Simulation summary

- adsorbed HCN on Al/Ru-terminated RuAl(110): detailed balance with unit sticking on rev-vdW-DF2 (remark: this method missed its lab check on binding energies) log10 of the thermal desorption rate constant k_des in s⁻¹ at 200 °C -6.7, log10 of the thermal desorption rate constant k_des in s⁻¹ at 300 °C -2.6, log10 of the thermal desorption rate constant k_des in s⁻¹ at 400 °C 0.3